bixbyite In2O3 (space group Ia-3), Y on In's site, C2-symmetric In site, charge +2, no free-carrier scattering, 1e20 defects/cm³ by HSE06 (partly with r2SCAN force constants) + T-matrix and Boltzmann transport (remark: the same calculation in r2SCAN missed its lab check on dopants that give free carriers; the defect's scattering is probably a little low) -> κ_lat(200 K) 17.6 W/m-K, κ_lat(400 K) 8.37 W/m-K, κ_lat(600 K) 5.80 W/m-K